Simulation summary

baddeleyite (ZrO$_2$), C–C complex (CO–CO), ground-state structure at each charge state q
functional: HSE06 hybrid DFT
remark: not checked against measurements
hydrostatic strain-induced shift in formation energy for charge state q = +2 at ΔV/V = -1.5%, with E$_F$ at the valence band maximum: 54 meV
hydrostatic strain-induced shift in formation energy for charge state q = +2 at ΔV/V = +1.5%, with E$_F$ at the valence band maximum: -93 meV
change in defect formation energy at -2% biaxial strain in the (001) plane for charge state +2, with the Fermi level at the VBM: 49 meV
change in defect formation energy at +2% biaxial strain in the (001) plane for charge state +2, with the Fermi level at the VBM: -182 meV
change in defect formation energy at -1% strain under uniaxial stress along [100], charge state +2, Fermi level at the VBM: 4 meV
change in defect formation energy at +1% strain under uniaxial stress along [100], charge state +2, Fermi level at the VBM: -16 meV

β-Ga$_2$O$_3$, Pb replacing Ga (PbGa), ground-state structure at each charge state q
functional: HSE06 hybrid DFT
remark: not checked against measurements
hydrostatic strain-induced shift in formation energy for charge state q = -1 at ΔV/V = -1.5%, with E$_F$ at the valence band maximum: 339 meV
hydrostatic strain-induced shift in formation energy for charge state q = -1 at ΔV/V = +1.5%, with E$_F$ at the valence band maximum: -336 meV
change in defect formation energy at -2% biaxial strain in the (001) plane for charge state -1, with the Fermi level at the VBM: 686 meV
change in defect formation energy at +2% biaxial strain in the (001) plane for charge state -1, with the Fermi level at the VBM: -823 meV
change in defect formation energy at -1% strain under uniaxial stress along [100], charge state -1, Fermi level at the VBM: 72 meV
change in defect formation energy at +1% strain under uniaxial stress along [100], charge state -1, Fermi level at the VBM: -76 meV

hexagonal GaN, Re replacing Ga (ReGa), ground-state structure at each charge state q
functional: HSE06 hybrid DFT
remark: not checked against measurements
hydrostatic strain-induced shift in formation energy for charge state q = 0 at ΔV/V = -1.5%: 79 meV
hydrostatic strain-induced shift in formation energy for charge state q = 0 at ΔV/V = +1.5%: -77 meV
ΔE$_{form}$ (-2% biaxial strain, (001) plane, q = 0): 246 meV
ΔE$_{form}$ (+2% biaxial strain, (001) plane, q = 0): -232 meV
E$_{form}$(ε = -1%) − E$_{form}$(ε = 0), uniaxial σ ∥ [100], q = 0, lowest-energy orientation: 40 meV
E$_{form}$(ε = +1%) − E$_{form}$(ε = 0), uniaxial σ ∥ [100], q = 0, lowest-energy orientation: -42 meV

alpha-quartz SiO$_2$ in No. 154, C replacing O (CO), ground-state structure at each charge state q
functional: HSE06 hybrid DFT
remark: the supercell may bias an open shell's anisotropy; not checked against measurements
hydrostatic strain-induced shift in formation energy for charge state q = 0 at ΔV/V = -1.5%: 39 meV
hydrostatic strain-induced shift in formation energy for charge state q = 0 at ΔV/V = +1.5%: -38 meV
ΔE$_{form}$ (-2% biaxial strain, (001) plane, q = 0): 95 meV
ΔE$_{form}$ (+2% biaxial strain, (001) plane, q = 0): -96 meV
E$_{form}$(ε = -1%) − E$_{form}$(ε = 0), uniaxial σ ∥ [100], q = 0, lowest-energy orientation: 8 meV
E$_{form}$(ε = +1%) − E$_{form}$(ε = 0), uniaxial σ ∥ [100], q = 0, lowest-energy orientation: -51 meV

beta-Si$_3$N$_4$, Mn replacing Si (MnSi), ground-state structure at each charge state q
functional: HSE06 hybrid DFT
remark: the supercell may bias an open shell's anisotropy; not checked against measurements
hydrostatic strain-induced shift in formation energy for charge state q = -1 at ΔV/V = -1.5%, with E$_F$ at the valence band maximum: 183 meV
hydrostatic strain-induced shift in formation energy for charge state q = -1 at ΔV/V = +1.5%, with E$_F$ at the valence band maximum: -183 meV
change in defect formation energy at -2% biaxial strain in the (001) plane for charge state -1, with the Fermi level at the VBM: 278 meV
change in defect formation energy at +2% biaxial strain in the (001) plane for charge state -1, with the Fermi level at the VBM: -330 meV
formation enthalpy change of the defect in charge state -1 with uniaxial loading along [100] to -1% strain, preferred orientation, Fermi energy at the valence-band edge: -16 meV
formation enthalpy change of the defect in charge state -1 with uniaxial loading along [100] to +1% strain, preferred orientation, Fermi energy at the valence-band edge: -85 meV

diamond cubic Si in No. 227, substitutional Mn impurity (MnSi), ground-state structure at each charge state q
functional: HSE06 hybrid DFT
hydrostatic strain-induced shift in formation energy for charge state q = -1 at ΔV/V = -1.5%, with E$_F$ at the valence band maximum: 52 meV
hydrostatic strain-induced shift in formation energy for charge state q = -1 at ΔV/V = +1.5%, with E$_F$ at the valence band maximum: -55 meV
strain-induced change in formation energy of the defect in charge state -1 with the Fermi level at the valence band maximum, most favourable orientation, (001) biaxial strain of -2%: -126 meV
strain-induced change in formation energy of the defect in charge state -1 with the Fermi level at the valence band maximum, most favourable orientation, (001) biaxial strain of +2%: -432 meV
formation enthalpy change of the defect in charge state -1 with uniaxial loading along [110] to +1% strain, preferred orientation, Fermi energy at the valence-band edge: -101 meV

B2 NiAl in Pm-3m, Mn on Al's site
functional: DFT (PBEsol)
remark: not checked against measurements
formation energy relative to the unstrained crystal at -1.5% hydrostatic volume strain: -3 meV
formation energy relative to the unstrained crystal at +1.5% hydrostatic volume strain: 2 meV
formation energy relative to the unstrained crystal at -2% biaxial strain in the (001) plane: -20 meV
formation energy relative to the unstrained crystal at +2% biaxial strain in the (001) plane: -9 meV
ΔE$_f$ at -1% strain under uniaxial stress along [100]: -1 meV
ΔE$_f$ at +1% strain under uniaxial stress along [100]: -1 meV

Si2N2O in Cmc21, vacancy of O next to interstitial H, in its lowest form at each charge
functional: HSE06 hybrid DFT
remark: the supercell may bias an open shell's anisotropy; not checked against measurements
hydrostatic strain-induced shift in formation energy for charge state q = -2 at ΔV/V = -1.5%, with E$_F$ at the valence band maximum: 22 meV
hydrostatic strain-induced shift in formation energy for charge state q = -2 at ΔV/V = +1.5%, with E$_F$ at the valence band maximum: 0 meV
change in defect formation energy at -2% biaxial strain in the (001) plane for charge state -2, with the Fermi level at the VBM: -25 meV
change in defect formation energy at +2% biaxial strain in the (001) plane for charge state -2, with the Fermi level at the VBM: 23 meV
change in defect formation energy at -1% strain under uniaxial stress along [100], charge state -2, Fermi level at the VBM: -36 meV
change in defect formation energy at +1% strain under uniaxial stress along [100], charge state -2, Fermi level at the VBM: 21 meV

baddeleyite-type HfO$_2$, Re replacing Hf (ReHf), ground-state structure at each charge state q
functional: HSE06 hybrid DFT
remark: the supercell may bias an open shell's anisotropy; not checked against measurements
hydrostatic strain-induced shift in formation energy for charge state q = -1 at ΔV/V = -1.5%, with E$_F$ at the valence band maximum: 41 meV
hydrostatic strain-induced shift in formation energy for charge state q = -1 at ΔV/V = +1.5%, with E$_F$ at the valence band maximum: -18 meV
change in defect formation energy at -2% biaxial strain in the (001) plane for charge state -1, with the Fermi level at the VBM: 2 meV
change in defect formation energy at +2% biaxial strain in the (001) plane for charge state -1, with the Fermi level at the VBM: -1 meV
change in defect formation energy at -1% strain under uniaxial stress along [100], charge state -1, Fermi level at the VBM: 58 meV
change in defect formation energy at +1% strain under uniaxial stress along [100], charge state -1, Fermi level at the VBM: -58 meV

wurtzite AlN in No. 186, C–Si complex (CN–SiAl), ground-state structure at each charge state q
functional: HSE06 hybrid DFT
remark: the pair may not be bound; not checked against measurements
hydrostatic strain-induced shift in formation energy for charge state q = +2 at ΔV/V = -1.5%, with E$_F$ at the valence band maximum: 43 meV
hydrostatic strain-induced shift in formation energy for charge state q = +2 at ΔV/V = +1.5%, with E$_F$ at the valence band maximum: -43 meV
change in defect formation energy at -2% biaxial strain in the (001) plane for charge state +2, with the Fermi level at the VBM: -205 meV
formation enthalpy change of the defect in charge state +2 with uniaxial loading along [100] to -1% strain, preferred orientation, Fermi energy at the valence-band edge: -93 meV
formation enthalpy change of the defect in charge state +2 with uniaxial loading along [100] to +1% strain, preferred orientation, Fermi energy at the valence-band edge: 18 meV

anatase (TiO$_2$), Co replacing Ti (CoTi), ground-state structure at each charge state q
functional: HSE06 hybrid DFT
remark: the supercell may bias an open shell's anisotropy; not checked against measurements
hydrostatic strain-induced shift in formation energy for charge state q = -2 at ΔV/V = -1.5%, with E$_F$ at the valence band maximum: 79 meV
change in defect formation energy at -2% biaxial strain in the (001) plane for charge state -2, with the Fermi level at the VBM: 349 meV
formation enthalpy change of the defect in charge state -2 with uniaxial loading along [100] to -1% strain, preferred orientation, Fermi energy at the valence-band edge: 76 meV

θ-TaN in No. 187, Sn replacing Ta (SnTa)
functional: DFT (PBEsol)
remark: a doubtful electronic state; not checked against measurements
formation energy relative to the unstrained crystal at -1.5% hydrostatic volume strain: 150 meV
formation energy relative to the unstrained crystal at +1.5% hydrostatic volume strain: -154 meV
formation energy relative to the unstrained crystal at -2% biaxial strain in the (001) plane: 142 meV
formation energy relative to the unstrained crystal at +2% biaxial strain in the (001) plane: -199 meV
ΔE$_f$ at -1% strain under uniaxial stress along [100]: 37 meV
ΔE$_f$ at +1% strain under uniaxial stress along [100]: -22 meV